Task: estimate the PBEsol result for the solute Co on the (111) surface of Cu (space group Fm-3m) (unreconstructed, with the B step (close-packed, with a triangular microfacet), on the vicinal (332) surface with terraces 11.7 Å wide, one Co per 7.6 Å of step, with Co as an adatom on the terrace, in an hcp hollow) (remark: converged only to about 0.04 eV).
Answer: work-function shift Δφ with respect to the clean surface -0.36 eV

Task: estimate the PBEsol result for the solute element Ag at the (111)-oriented free surface of Co (cobalt) (space group Fm-3m) (unreconstructed vicinal (332), close-packed B-type steps (triangular microfacet), terrace width 11.3 Å, one Ag per 7.3 Å of step length, Ag adatom at an hcp terrace site) (remark: converged only to about 0.04 eV).
Answer: work-function shift Δφ with respect to the clean surface -0.52 eV